BaHg$_3$ in Pm$\bar{3}$m; DFT (r2SCAN); lowest zone-centre optic mode frequency (negative when imaginary): 16.16 cm-1
Ti4AlGeC2 in P-6m2; PET-OMat-S (machine-learned potential); bulk modulus B: 144 GPa
magnesium aluminate spinel; MACE-MPA-0 (machine-learned potential); formation enthalpy: -3.13 eV atom⁻¹ [measured: formation enthalpy -552.6 kcal/mol (spinel, 298.15 K, equilibrium)]
WSSe in R3m, +1.5% biaxial strain in the (0001) plane, other dimensions held; PBE+D3(BJ); lowest zone-centre optic mode frequency (negative when imaginary): 198.9 cm-1
ordered AlP$_{0.25}$As$_{0.75}$ in Pmm2, -1.6% isotropic strain within the (001) plane; SevenNet-l3i5 (machine-learned potential); volume per atom: 22.4 A^3/atom
Ti$_2$HfCN$_2$ in Immm, -2.4% isotropic strain within the (100) plane; DFT (PBEsol); density of states within about 0.2 eV of the Fermi energy: 0.304 states/eV per atom; strain energy per atom: 23.23 meV atom⁻¹; average in-plane stress (tensile positive): -15.53 GPa
Pb$_3$ZrTi$_2$O$_9$ in Pmm2, (100)-plane biaxial strain: +3%, cell clamped out of plane; PET-OMat-S+D3(BJ) (machine-learned potential); strain energy per atom: 15.05 meV atom⁻¹; average in-plane stress (tensile positive): 5.295 GPa
ordered Sn$_{0.5}$Ge$_{0.5}$ in Pmma, -1.6% strain applied along the [100] axis; DFT (PBEsol); lattice parameter a: 4.233 Å; unit-cell parameter b: 4.338 Å; c-axis lattice parameter: 6.195 Å; density ρ: 5.587 g/cm^3; mean nearest-neighbour (NN) spacing: 2.583 Å; shortest Sn–neighbor distance in the first coordination shell: 2.646 Å
In3GaSe2S2 in R3m, +0.8% biaxial strain in the (0001) plane; MACE-MPA-0+D3(BJ) (machine-learned potential); volume per atom: 27.6 A^3/atom
tin monosulfide in Fm$\bar{3}$m, keeping the PbS lattice; PET-MAD-S 1.6 (machine-learned potential); shear modulus (VRH average): 25.43 GPa; Hill-averaged Young's modulus: 62.96 GPa; C$_{11}$: 90.47 GPa; C$_{12}$: 14.88 GPa; C$_{44}$: 19.40 GPa; Poisson's ratio from the Hill-averaged bulk and shear moduli: 0.238 [measured: unstrained SnS (Pnma): shear modulus 14.5 GPa (ultrasonic pulse echo), Young's modulus 39.6 GPa (ultrasonic pulse echo), Poisson's ratio 0.37 (ultrasonic pulse echo)]
Mo$_4$AlS$_8$ in F$\bar{4}$3m, pressure: 4.5 GPa; DFT (PBEsol); density of states within about 0.4 eV of the Fermi energy: 0.507 states/eV per atom
ordered PbZr$_{0.5}$Ti$_{0.5}$O$_3$ in P4/mmm; PBE0; calculated E$_{gap}$: 4.08 eV
ordered In$_{0.5}$Ga$_{0.25}$Al$_{0.25}$As in Pmm2; PET-MAD-S 1.6 (machine-learned potential); volume per atom: 25.5 A^3/atom
ordered AlP$_{0.5}$As$_{0.5}$ in R3m, pressure: 0.5 GPa; PET-MAD-S 1.6 (machine-learned potential); volume per atom: 21.6 A^3/atom
cubic barium titanate, applied [001]–[110] shear of +1.2%; DFT (PBE); calculated minimum direct band gap: 1.828 eV [measured: unstrained BaTiO3 (Pm-3m): band gap 3.41 eV (thermal gap from high-temperature equilibrium conductivity (above 600 C), conductivity minimum vs PO2)]
PtNiGeSi in P2$_1$/m; DFT (r2SCAN); lattice parameter a: 5.328 Å; unit-cell parameter b: 3.545 Å; c-axis lattice parameter: 6.038 Å; density ρ: 10.32 g/cm^3; mean nearest-neighbour (NN) spacing: 2.365 Å; conventional unit-cell parameter β: 90.07 °
RbO3Cl in R3m, -0.8% uniaxial strain along [1-100]; PBE+D3(BJ); direction-averaged optical dielectric constant: 2.292; direction-averaged n(0): 1.514 [measured: unstrained RbO3Cl (R3m): refractive index 1.484 (at 589 nm, along c)]
ordered W$_{0.25}$Mo$_{0.75}$Se$_2$ in Pmm2, -1.2% isotropic strain within the (010) plane; GFN1-xTB (tight binding) (remark: doubtful: it relaxed to a cell whose proportions differ from the given one's by over 8%); volume per atom: 19.3 A^3/atom
ordered Zn$_{0.5}$Cd$_{0.25}$Hg$_{0.25}$Te in P$\bar{4}$2m; HSE06@PBE; calculated E$_{gap}$: 1.05 eV
Mn$_2$FePt in P4/mmm; SevenNet-0 (machine-learned potential); lowest zone-centre optic mode frequency (negative when imaginary): 69.82 cm-1
TlHClF in Ima2; hybrid DFT (HSE06); calculated minimum direct band gap: 3.749 eV
LiH in Fm-3m; HSE06@PBE; calculated minimum direct band gap: 3.970 eV
CdHg2Te3 in Cm; DFT (PBEsol); lattice parameter a: 7.960 Å; unit-cell parameter b: 13.79 Å; c-axis lattice parameter: 7.957 Å; density ρ: 7.231 g/cm^3; mean nearest-neighbour (NN) spacing: 2.810 Å; conventional unit-cell parameter β: 109.5 °
Ge$_5$HfN$_8$ in Pm; PET-OMat-S (machine-learned potential); formation enthalpy: -0.29 eV atom⁻¹